Computed values

tetragonal CoNiSi4 in P4/mmm, biaxial ε∥ = +1%, (001) plane | MACE-MPA-0 (machine-learned potential) | strain energy: 1.541 meV atom⁻¹ | ⟨σ∥⟩ (tension positive): 1.874 GPa